First-principles data

When SrAgVF6 (P-31c) is calculated with DFT (r2SCAN), the maximum atom-resolved spin moment is 1.850 μ_B.